| crystal | case | functional | QTAIM charge of the La atom [e] | Q_Bader(ligands, total) [e] | outward movement of the La atom [Å] | shortest lanthanum–surface bond length [Å] | number of unbroken bonds between the La atom and the surface |
|---|---|---|---|---|---|---|---|
| LaCl3(10-10) | top La atom (originally bonded to 8 Cl) carrying 3 OH (the surface has 3 Cl fewer), 1.96 nm² cell | r2SCAN+rVV10 | 2.22 | -2.14 | -0.27 | 2.89 | 5 |
| (0001) LaF3 | top La atom (originally bonded to 9 F) carrying 2 CF3COO (the surface has 2 F fewer), lateral cell area of 1.33 nm² | r2SCAN+rVV10 | 2.39 | -1.60 | 0.03 | 2.40 | 8 |